Ti3Ge (Pm-3m, no. 221)
functional: r2SCAN+rVV10
average volume per atom: 15.8 Å³/atom